GGA-PBE run on rhombohedral Li3Zr2Ir3B (No. 160), substitutional C on the B site, on 1 of 4 sublattice sites finished: density of electronic states g(E) within roughly 0.4 eV on either side of the Fermi level = 0.469 states/eV per atom
MACE-MPA-0 (machine-learned potential) run on trigonal InGaAlN3 (No. 156), substitutional Si on the Al site, on 1 of 4 sublattice sites finished: substitution energy E_sub = 0.80 eV